Computed values

| formula | symmetry | theory | remark | mixing energy relative to MgZn₃O₄ and SnZn₃O₄ in the P3m1 structure [meV atom⁻¹] |
|---|---|---|---|---|
| MgSn₂Zn₉O₁₂ | P31m | DFT-LDA | doubtful: it includes the strain energy of another functional's geometry | 22.68 |